Calculated properties

formula  space group  case  theory  remark  result
beta-Si₃N₄  #176  C-for-Si substitution adjacent to a C-for-Si substitution, charge state +1, Cs symmetry  HSE06 at r2SCAN's lattice  -  mean distance from C to 3 N neighbours (for the defect's C with the shorter distance to its nearest N) 1.390 Å; bond length C-N (the 4th shortest at the defect) 1.461 Å
two-atom system of uncharged Mn and Ir in free space  -  state: lowest found, energy reference: free atoms  scalar-relativistic LDA  not checked against measurements  interaction energy (0.7 Å apart) 704.2 eV; interaction energy (0.8 Å apart) 394.3 eV; interaction energy (0.9 Å apart) 227.1 eV
Al3V  I4/mmm  interstitial O, D022 structure  RPBE  not checked against measurements  formation energy relative to that of O's most stable site (extreme Al-rich limit, where a native defect costs no energy) 1.64 eV; formation energy relative to that of O's most stable site (extreme V-rich limit, where a native defect costs no energy) 0.00 eV; formation energy relative to that of O's most stable site (chemical potentials midway between their two extremes) 0.60 eV
H interstitial at the interface of coherently strained Si₀.₅Ge₀.₅ on Si(001)  -  d = 4.2 Å from interface 1 into Si₀.₅Ge₀.₅, q = +1: 2 Si neighbours, q = -1: 1 Si neighbours  TASK  one site in one model; the same calculation in HSE06 missed its lab check  effective correlation energy U (charge 0) -0.32 eV
atomic carbon overlayer on the silicon-terminated (210) face of HfSi (unit cell with b < c < a)  -  supercell area of 1.07 nm²  r2SCAN+rVV10//rev-vdW-DF2  not checked against measurements; the surface itself rearranges  mean formation energy per adsorbate (0.9 per nm², against CH4(g) and H2(g)) 2.37 eV; mean formation energy per adsorbate (3.7 per nm², against CH4(g) and H2(g)) 2.27 eV; mean formation energy per adsorbate (5.6 per nm², against CH4(g) and H2(g)) 2.22 eV; mean formation energy per adsorbate (7.5 per nm², against CH4(g) and H2(g)) 2.22 eV; mean formation energy per adsorbate (8.4 per nm², against CH4(g) and H2(g)) 2.25 eV; mean formation energy per adsorbate (11.2 per nm², against CH4(g) and H2(g)) 2.32 eV
gaseous InH3  -  name: indium trihydride  binary-encounter-Bethe (BEB) theory on Hartree-Fock orbitals with an ωB97M-V threshold  not checked against measurements  total electron-impact ionization cross section at 12 eV 0.401 Å²; total electron-impact ionization cross section at 15 eV 1.28 Å²; total electron-impact ionization cross section at 20 eV 2.65 Å²; total electron-impact ionization cross section at 30 eV 4.19 Å²; total electron-impact ionization cross section at 50 eV 5.39 Å²; total electron-impact ionization cross section at 70 eV 5.56 Å²
the gas-phase reaction SnMe3(NHiPr) → SnMe3 + NHiPr  -  -  r2SCAN-D4//PBE0-D3(BJ)  not checked against measurements  bond dissociation enthalpy at 298 K 270.7 kJ/mol
wurtzite GaN with Zn on 16.7% of the cation sites and Hf on 16.7% of the cation sites  -  stress-free, one quasi-random Ga32Zn8Hf8N48 cell  HSE  not checked against measurements  static permittivity perpendicular to c (at fixed strain) 10.39; static permittivity along c (at fixed strain) 13.27
F-43m phase of SiGe with Sb-for-Ge substitution at 6.25% of the Ge positions (doping level 1.5×10²¹ cm⁻³)  -  non-SOC calculation, ordered alloy host at its undoped r2SCAN lattice constants, periodic neutral impurity array  HSE06 on r2SCAN geometries  this method missed its lab check; the sampled k-points may miss some valleys  optical effective mass (undoped host with as many electrons in jellium) 0.374 m_e; unscreened plasma energy (undoped host with as many electrons in jellium) 2.32 eV
W(110) surface carrying 4.7 adsorbed fluorine atoms per nm², with no termination before adsorption  -  reaction HF(g) → F(surface) + 1/2 H2(g), 0.85 nm² supercell  r2SCAN+rVV10  this method missed its lab check  mean reaction energy (from zero up to this coverage) -1.38 eV
4H-SiC  P63mc  P on Si's site next to interstitial H, on the quasi-cubic site of Si, net spin 0 μB at charge +2 and 1 μB at charge +1, in a metastable form at charge +1  HSE  one charge is never the lowest (negative U); it has rearranged away from the named sites; the pair isn't bound at some charges; such energies were too low in their lab check  vertical photoionization energy (electron release from charge +1) 1.71 eV; vertical emission energy if radiative (hole capture at charge +1) 1.44 eV
Nd-substituted wurtzite GaN (16.7% cation-site substitution)  -  σ = 0, single SQS configuration, Ga₄₀Nd₈N₄₈  r2SCAN+rVV10  this method missed its lab check  optical permittivity perpendicular to c 6.09; optical permittivity along c 6.16
cubic CoSi  #198  -  r²SCAN  not checked against measurements  bulk ballistic conductance per area at 300 K (along [100]) 0.0657 ×10¹⁵ S/m²
amorphous 2:1:3 indium-gallium-zinc oxide  -  O atom (bonded to 1 In, 1 Ga and 2 Zn at 1.90 to 2.19 Å), quenched, defect-free, sample ID 1  HSE06 on r2SCAN geometries  such values missed their lab check; a learned potential made the glass  quadrupole coupling C_Q of ¹⁷O -1.39 MHz
an isolated pair of neutral Mg and Ru atoms  -  lowest electronic state found, spin-unrestricted  scalar-relativistic r2SCAN  -  expectation value of S² (1.1 Å apart) 0.00; expectation value of S² (1.2 Å apart) 0.00; expectation value of S² (1.3 Å apart) 0.00; expectation value of S² (1.4 Å apart) 2.02; expectation value of S² (1.5 Å apart) 2.01; expectation value of S² (1.6 Å apart) 2.03
an isolated pair of neutral La and Ta atoms  -  lowest electronic state found, spin-unrestricted  scalar-relativistic r2SCAN  -  expectation value of S² (1.5 Å apart) 1.01; expectation value of S² (1.6 Å apart) 1.01; expectation value of S² (1.8 Å apart) 1.01; expectation value of S² (2 Å apart) 2.03; expectation value of S² (2.2 Å apart) 2.05
gaseous Al(NH3)  -  name: amminealuminium  PBE0-D3(BJ)//ωB97X-D3(BJ)  not checked against measurements  anion vertical detachment energy (the anion is in loosely held pieces) 0.66 eV
CF₃⁻ formation from Ta(CF₃)Cl₄ by gas-phase DEA with loss of neutral TaCl₄  -  -  B2GP-PLYP-D3(BJ)//ωB97X-D3(BJ)  not checked against measurements  thermochemical threshold energy at 0 K 0.53 eV
a regular Al-O bond near the interface of amorphous HfO2 on amorphous Al2O3  -  1.3 Å into the amorphous Al2O3 from interface 1, total charge 0, reaction: Al-O + H2 → Al-H + H-O  r2SCAN+rVV10  one path at one site in one model; the bonds that change differ from those named; not checked against measurements  forward barrier 1.32 eV; reverse barrier 0.31 eV; reaction energy (final less initial state) 1.00 eV
amorphous Al2O3 with 7.2 OH per nm²  -  dicarbonyl(methylcyclopentadienyl)(nitrosyl)molybdenum adsorbed, 1.11 nm² cell  transition-state theory on rev-vdW-DF2//r2SCAN+rVV10  not checked against measurements; one patch of a glass that a learned potential made; the slab has a lower form  Arrhenius activation energy of molecular desorption (250 °C) 0.83 eV; log10 of the rate constant of molecular desorption in s⁻¹ (150 °C) 8.6; log10 of the rate constant of molecular desorption in s⁻¹ (250 °C) 10.5; log10 of the rate constant of molecular desorption in s⁻¹ (350 °C) 11.8; log10 of the rate constant of molecular desorption in s⁻¹ (450 °C) 12.6
Lu5Ni2In4  Pbam  r2SCAN structure, axes c < a < b  LAK  -  ballistic conductance per area (across the (001) plane) 0.464 ×10¹⁵ S/m²; ballistic conductance per area (across the (100) plane) 0.294 ×10¹⁵ S/m²; ballistic conductance per area (across the (010) plane) 0.196 ×10¹⁵ S/m²; ballistic conductance per area (across the (110) plane) 0.286 ×10¹⁵ S/m²; ballistic conductance per area (across the (101) plane) 0.475 ×10¹⁵ S/m²; ballistic conductance per area (across the (011) plane) 0.465 ×10¹⁵ S/m²
first intermediate in the aqueous cleavage of the Si-O bond of Si(CH3)(OH)2-OH (a cluster model of a low-k organosilicate) by HF with H3O⁺  -  3 further explicit waters, etchant at 1 mol/L, its parts already together, associative path; at this point: adduct  ωB97M-V/SMD//B3LYP-D4  -  Si-O Wiberg bond order (bond to the leaving group) 0.73; intrinsic atomic orbital charge on the central Si 1.84 e; intrinsic atomic orbital charge on the leaving O -0.92 e; Si-F Wiberg bond order (new bond) 0.51
amorphous 5:1:6 indium-gallium-zinc oxide  -  O atom (bonded to 2 In and 1 Ga at 1.81 to 2.23 Å), quenched, defect-free, sample ID 2  HSE06 on r2SCAN geometries  such values missed their lab check; a learned potential made the glass  quadrupole coupling C_Q of ¹⁷O 4.77 MHz
InGaZnO₄ in a low-density amorphous state at 5.24 g/cm³  -  Zn atom (bonded to 4 O; 3.86 Å from the defect) at an O vacancy holding one H (charge -1; as H on metal; the missing O was bonded to 1 In, 1 Ga and 1 Zn; nearest metals In at 1.5 Å, Ga at 1.7 Å, Zn at 1.9 Å, Zn at 3.4 Å and Zn at 3.4 Å)  HSE06 on r2SCAN geometries  such values missed their lab check; a learned potential made the glass; metals trap two of the electrons, and in HSE06 such forms are almost never as stable as charge +1  quadrupole coupling C_Q of ⁶⁷Zn -23.3 MHz